formula, case, method, remark, result
F⁻-mediated splitting of GeH2(OH)-SiH3 (SiGe model cluster) at its Ge–Si bond under aqueous conditions, "3 additional explicit H₂O, etchant at 1 mol L⁻¹, associative reaction path", r2SCAN-D4/SMD//B3LYP-D4, this method missed its lab check; ωB97M-V's barriers for Ge and SiGe are far above those from measured etch rates, maximum Gibbs energy rise from the reactants or any minimum to a later transition state at 25 °C 133.5 kJ/mol; log10 of the per-bond transition state theory rate in s⁻¹ at 25 °C in 1 M etchant -10.6
the aqueous oxidation of the Si-Si bond of Si(SiH3)(OH)2-SiH3 (a cluster model of silicon) by peracetic acid with HF, "3 further explicit waters, etchant at 1 mol/L, its parts already together, an alternative to the lowest path found, multistep oxidation", ωB97M-V/C-PCM//B3LYP-D4, this method missed its lab check, maximum Gibbs energy rise from the reactants or any minimum to a later transition state at 25 °C 79.0 kJ/mol
breaking of the Si-N bond by OH⁻(aq) in SiN_x modeled as the cluster Si(OH)3-NH2, "no further explicit waters, etchant at 1 mol/L, associative path", r2SCAN-D4/SMD//B3LYP-D4, "this method missed its lab check; with so few waters the separated reactants lie too high, so the etchant seems too reactive; ωB97M-V's Si-N barriers are far below those from measured etch rates", maximum Gibbs energy rise from the reactants or any minimum to a later transition state at 25 °C 83.6 kJ/mol; log10 of the per-bond transition state theory rate in s⁻¹ at 25 °C in 1 M etchant -1.9
the aqueous oxidation of the Si-Si bond of Si(OH)3-SiH3 (a cluster model of silicon) by HOCl, "3 further explicit waters, etchant at 1 mol/L, one-step oxidation", DLPNO-CCSD(T)/CBS//B3LYP-D4 plus ωB97M-V/SMD solvation, this method missed its lab check, maximum Gibbs energy rise from the reactants or any minimum to a later transition state at 25 °C 83.3 kJ/mol; log10 of the per-bond transition state theory rate in s⁻¹ at 25 °C in 1 M etchant -1.8
the aqueous cleavage of the Ge-O bond of Ge(OH)3-OH by F⁻, "3 further explicit waters, etchant at 1 mol/L, associative path", LC-ωPBE-D3(BJ)/SMD//B3LYP-D4, this method missed its lab check, maximum Gibbs energy rise from the reactants or any minimum to a later transition state at 25 °C 77.5 kJ/mol; log10 of the per-bond transition state theory rate in s⁻¹ at 25 °C in 1 M etchant -0.8
aqueous Ge-Si scission with HF2⁻ as the etching species (GeHF2-SiH3 cluster for SiGe), "3 extra explicit H2O, [etchant] = 1 M, associative alternative to the lowest pathway found", PBE0-D3(BJ)/SMD//B3LYP-D4, "this method missed its lab check; rough, as a constrained structure stands in for a saddle; ωB97M-V's barriers for Ge and SiGe are far above those from measured etch rates", maximum Gibbs energy rise from the reactants or any minimum to a later transition state at 25 °C 148.9 kJ/mol
aqueous cleavage of the Zr-O bond of Zr(OH)3-OSi(OH)3 (a cluster model of a silicate of Zr) by water, "neat H₂O, hydrolytic route, 3 added explicit H₂O", ωB97M-V/SMD//B3LYP-D4, "this method missed its lab check; the metal has fewer neighbors than in many solids, so may react far more easily than its film; the metal may hold too few waters; ωB97M-V's barriers on metals are below measured ones; forms with a further bridge, which can be much lower, were left out", maximum Gibbs energy rise from the reactants or any minimum to a later transition state at 25 °C 54.6 kJ/mol; log10(k_Eyring/s⁻¹) per bond at 25 °C in pure water 3.2
aqueous Si-Ge scission with HF as the etching species (SiH2(OH)-Ge(GeH3)3 cluster for SiGe), "3 additional explicit H₂O, etchant at 1 mol L⁻¹, associative reaction path", LC-ωPBE-D3(BJ)/SMD//B3LYP-D4, this method missed its lab check; ωB97M-V's barriers for Ge and SiGe are far above those from measured etch rates, maximum Gibbs energy rise from the reactants or any minimum to a later transition state at 25 °C 72.2 kJ/mol; log10 of the per-bond transition state theory rate in s⁻¹ at 25 °C in 1 M etchant 0.1
aqueous-phase reaction of HF plus HCl with the low-k SiCOH model cluster Si(CH3)(OH)2–OSiH3 that breaks the Si–O bond, "associative mechanism, 3 additional explicit waters, preformed etchant complex at 1 mol/L", ωB97M-V/SMD//B3LYP-D4, this method missed its lab check, maximum Gibbs energy rise from the reactants or any minimum to a later transition state at 25 °C 57.8 kJ/mol; log10 of the per-bond transition state theory rate in s⁻¹ at 25 °C with 1 M preformed etchant complex 2.7
the aqueous cleavage of the Si-O bond of Si(OSiH3)(OH)2-OSiH3 (a cluster model of SiO2) by water, "3 further explicit waters, in pure water, associative path", PBE0-D3(BJ)/SMD//B3LYP-D4, this method missed its lab check, maximum Gibbs energy rise from the reactants or any minimum to a later transition state at 25 °C 86.1 kJ/mol; log10(k_Eyring/s⁻¹) per bond at 25 °C in pure water -2.3
"SiH(GeH3)F-H + OH⁻ (aqueous Si-H cleavage, SiGe cluster model)", "3 extra explicit H2O, [etchant] = 1 M, associative alternative to the lowest pathway found", LC-ωPBE-D3(BJ)/SMD//B3LYP-D4, "this method missed its lab check; rough, as a constrained structure stands in for a saddle", maximum Gibbs energy rise from the reactants or any minimum to a later transition state at 25 °C 60.9 kJ/mol
aqueous cleavage of the Si-Ge bond of Si(OSiH3)(GeH3)2-GeH3 (a cluster model of SiGe under its native oxide) by water, "3 additional explicit water molecules, pure water, direct pathway without an adduct", ωB97M-V/C-PCM//B3LYP-D4, this method missed its lab check; ωB97M-V's barriers for Ge and SiGe are far above those from measured etch rates, maximum Gibbs energy rise from the reactants or any minimum to a later transition state at 25 °C 97.1 kJ/mol; log10(k_Eyring/s⁻¹) per bond at 25 °C in pure water -4.2
Si–Ge bond oxidation in Si(GeH3)3-GeH3 (SiGe cluster model) by aqueous H2O2, "3 additional explicit water molecules, 1 M etchant, stepwise oxidation", r2SCAN-D4/SMD//B3LYP-D4, this method missed its lab check; ωB97M-V's barriers for Ge and SiGe are far above those from measured etch rates, maximum Gibbs energy rise from the reactants or any minimum to a later transition state at 25 °C 101.3 kJ/mol; log10 of the per-bond transition state theory rate in s⁻¹ at 25 °C in 1 M etchant -5.0
the aqueous cleavage of the Si-N bond of Si(OH)3-NH2 (a cluster model of silicon nitride) by NH2OH (by its O), "3 further explicit waters, etchant at 1 mol/L, an alternative to the lowest path found, associative path", LC-ωPBE-D3(BJ)/SMD//B3LYP-D4, this method missed its lab check; ωB97M-V's Si-N barriers are far below those from measured etch rates, maximum Gibbs energy rise from the reactants or any minimum to a later transition state at 25 °C 57.9 kJ/mol
neutral hydrolysis of the Si–O bond in the Al silicate model cluster Si(OH)3-OAl(OH)2(H2O) in water, "neat H₂O, 3 added explicit H₂O, associative route other than the lowest-lying one located", PBE0-D3(BJ)/SMD//B3LYP-D4, "this method missed its lab check; the metal has fewer neighbors than in many solids, so may react far more easily than its film; the metal may hold too few waters; forms with a further bridge, which can be much lower, were left out", maximum Gibbs energy rise from the reactants or any minimum to a later transition state at 25 °C 85.9 kJ/mol
Si–O bond cleavage in Si(OSiH3)(OH)2-OSiH3 (SiO2 cluster model) by HF2⁻ and NH4⁺ in aqueous solution, "associative mechanism, 3 additional explicit waters, preformed etchant complex at 1 mol/L", ωB97M-V/C-PCM//B3LYP-D4, this method missed its lab check, maximum Gibbs energy rise from the reactants or any minimum to a later transition state at 25 °C 54.8 kJ/mol; log10 of the per-bond transition state theory rate in s⁻¹ at 25 °C with 1 M preformed etchant complex 3.2
cleavage of the Si–Si bond in the Si cluster model Si(OH)3-SiH2OH by aqueous HF2⁻, "3 additional explicit H₂O, etchant at 1 mol L⁻¹, associative reaction path", DLPNO-CCSD(T)/CBS//B3LYP-D4 plus ωB97M-V/SMD solvation, this method missed its lab check, maximum Gibbs energy rise from the reactants or any minimum to a later transition state at 25 °C 70.5 kJ/mol; log10 of the per-bond transition state theory rate in s⁻¹ at 25 °C in 1 M etchant 0.4
"Ge–O bond-breaking reaction with two HF in aqueous etching of GeO2, modeled by the Ge(OH)3-OGe(OH)3 cluster", "associative route in 1 M pre-associated etchant with 3 extra explicit solvent waters, an alternative to the lowest-lying route located", ωB97M-V/C-PCM//B3LYP-D4, this method missed its lab check, maximum Gibbs energy rise from the reactants or any minimum to a later transition state at 25 °C 54.5 kJ/mol
Si–Si bond cleavage in SiH2(OH)-Si(SiH3)2GeH3 (SiGe cluster model) by H2O in aqueous solution, "3 additional explicit water molecules, pure water, direct pathway without an adduct", PBE0-D3(BJ)/SMD//B3LYP-D4, this method missed its lab check, maximum Gibbs energy rise from the reactants or any minimum to a later transition state at 25 °C 72.0 kJ/mol; log10(k_Eyring/s⁻¹) per bond at 25 °C in pure water 0.2
F⁻-mediated splitting of Si(CH3)(NH2)2-NHSiH3 (SiCN model cluster) at its Si–N bond under aqueous conditions, "3 additional explicit H₂O, etchant at 1 mol L⁻¹, associative reaction path", r2SCAN-D4/SMD//B3LYP-D4, this method missed its lab check; ωB97M-V's Si-N barriers are far below those from measured etch rates, maximum Gibbs energy rise from the reactants or any minimum to a later transition state at 25 °C 73.4 kJ/mol; log10 of the per-bond transition state theory rate in s⁻¹ at 25 °C in 1 M etchant -0.1
the aqueous cleavage of the Ge-Ge bond of GeH2(GeH3)-GeH3 (a cluster model of germanium) by F⁻ with NH4⁺, "3 further explicit waters, etchant at 1 mol/L, its parts already together, direct path with no adduct", r2SCAN-D4/SMD//B3LYP-D4, this method missed its lab check; ωB97M-V's barriers for Ge and SiGe are far above those from measured etch rates, maximum Gibbs energy rise from the reactants or any minimum to a later transition state at 25 °C 149.3 kJ/mol; log10 of the per-bond transition state theory rate in s⁻¹ at 25 °C with 1 M preformed etchant complex -13.4
the aqueous cleavage of the Al-O bond of Al(OH)2(H2O)-OAl(OH)2(H2O) (a cluster model of Al2O3) by water (helped by NH3), "3 further explicit waters, etchant at 1 mol/L, hydrolysis", ωB97M-V/C-PCM//B3LYP-D4, "this method missed its lab check; the metal has fewer neighbors than in many solids, so may react far more easily than its film; the metal may hold too few waters; ωB97M-V's barriers on metals are below measured ones; forms with a further bridge, which can be much lower, were left out", maximum Gibbs energy rise from the reactants or any minimum to a later transition state at 25 °C 34.9 kJ/mol; log10 of the per-bond transition state theory rate in s⁻¹ at 25 °C in 1 M etchant 6.7
"breaking of the Si-C bond in a cluster model of SiC or SiCO, Si(OH)3-CH2CH2SiH3, through acid hydrolysis with H3O⁺ in water", "1 M etchant, +3 explicit H2O, dissociative route", ωB97M-V/C-PCM//B3LYP-D4, "this method missed its lab check; probably too high, as the hydronium must stay beside the bond", maximum Gibbs energy rise from the reactants or any minimum to a later transition state at 25 °C 191.9 kJ/mol; log10 of the per-bond transition state theory rate in s⁻¹ at 25 °C in 1 M etchant -20.8
the aqueous cleavage of the Ge-H bond of GeH(SiH3)F-H (a cluster model of SiGe) by HF, "3 further explicit waters, etchant at 1 mol/L, an alternative to the lowest path found, direct path with no adduct", r2SCAN-D4/SMD//B3LYP-D4, this method missed its lab check; ωB97M-V's barriers for Ge and SiGe are far above those from measured etch rates, maximum Gibbs energy rise from the reactants or any minimum to a later transition state at 25 °C 104.6 kJ/mol
Ge–Ge scission by F⁻ in aqueous media (germanium modeled as the GeH(GeH3)(OH)–GeH3 cluster), "3 extra explicit H2O, [etchant] = 1 M, direct route, no adduct", ωB97M-V/SMD//B3LYP-D4, this method missed its lab check; ωB97M-V's barriers for Ge and SiGe are far above those from measured etch rates, "maximum Gibbs energy rise from the reactants or any minimum to a later transition state at 25 °C 126.4 kJ/mol; log10 of the per-bond transition state theory rate in s⁻¹ at 25 °C in 1 M etchant -9.3; log10 of the bimolecular Eyring rate constant per bond (L mol⁻¹ s⁻¹, 25 °C, dilute limit) -9.3"
cleavage of the Si–O bond by the oxygen atom of NH2OH in a Si(OH)2F-OSiH3 cluster representing SiO2 in water, "3 additional explicit H₂O, etchant at 1 mol L⁻¹, associative reaction path", LC-ωPBE-D3(BJ)/SMD//B3LYP-D4, this method missed its lab check, maximum Gibbs energy rise from the reactants or any minimum to a later transition state at 25 °C 80.6 kJ/mol; log10 of the per-bond transition state theory rate in s⁻¹ at 25 °C in 1 M etchant -1.3
F⁻-mediated splitting of Al(OH)2(H2O)-NHAl(OH)2(H2O) (AlN model cluster) at its Al–N bond under aqueous conditions, "explicit solvation by 3 further H2O, 1 mol dm⁻³ etchant, mechanism in which the metal first coordinates the new ligand", r2SCAN-D4/SMD//B3LYP-D4, "this method missed its lab check; the metal has fewer neighbors than in many solids, so may react far more easily than its film; the metal may hold too few waters; ωB97M-V's barriers on metals are below measured ones; forms with a further bridge, which can be much lower, were left out", maximum Gibbs energy rise from the reactants or any minimum to a later transition state at 25 °C 49.3 kJ/mol; log10 of the per-bond transition state theory rate in s⁻¹ at 25 °C in 1 M etchant 4.2
"reaction of Si(SiH3)2(OH)-SiH3 with H2O2/HF in water (Si-Si bond oxidation, silicon cluster model)", "3 further explicit waters, etchant at 1 mol/L, its parts already together, an alternative to the lowest path found, multistep oxidation", PBE0-D3(BJ)/SMD//B3LYP-D4, this method missed its lab check, maximum Gibbs energy rise from the reactants or any minimum to a later transition state at 25 °C 91.8 kJ/mol
aqueous cleavage of the Al-O bond of [Al(OH)3-OSi(OH)3]⁻ (a cluster model of a silicate of Al) by H2O2 (keeping its O-O bond), "explicit solvation by 3 further H2O, 1 mol dm⁻³ etchant, mechanism in which the metal first coordinates the new ligand", r2SCAN-D4/SMD//B3LYP-D4, "this method missed its lab check; the metal has fewer neighbors than in many solids, so may react far more easily than its film; the metal may hold too few waters; ωB97M-V's barriers on metals are below measured ones; forms with a further bridge, which can be much lower, were left out", maximum Gibbs energy rise from the reactants or any minimum to a later transition state at 25 °C 57.9 kJ/mol; log10 of the per-bond transition state theory rate in s⁻¹ at 25 °C in 1 M etchant 2.6
aqueous cleavage of the Si-O bond of Si(OSi(OH)3)2(OH)-OSi(OH)3 (a cluster model of SiO2) by HF, "3 additional explicit H₂O, etchant at 1 mol L⁻¹, associative reaction path", ωB97M-V/C-PCM//B3LYP-D4, this method missed its lab check, maximum Gibbs energy rise from the reactants or any minimum to a later transition state at 25 °C 67.3 kJ/mol; log10 of the per-bond transition state theory rate in s⁻¹ at 25 °C in 1 M etchant 1.0
germanium-silicon bond oxidation by an aqueous etchant of H2O2 plus NH3 in the GeH2(SiH3)-SiH3 cluster used to model SiGe, "3 further explicit waters, etchant at 1 mol/L, its parts already together, an alternative to the lowest path found, multistep oxidation", ωB97M-V/C-PCM//B3LYP-D4, this method missed its lab check; ωB97M-V's barriers for Ge and SiGe are far above those from measured etch rates, maximum Gibbs energy rise from the reactants or any minimum to a later transition state at 25 °C 83.8 kJ/mol
"Si–Si bond-breaking reaction of NH4⁺/F⁻ with Si(OH)3-SiH3, a cluster model for silicon, in water", "associative route in 1 M pre-associated etchant with 3 extra explicit solvent waters, an alternative to the lowest-lying route located", r2SCAN-D4/SMD//B3LYP-D4, this method missed its lab check, maximum Gibbs energy rise from the reactants or any minimum to a later transition state at 25 °C 58.4 kJ/mol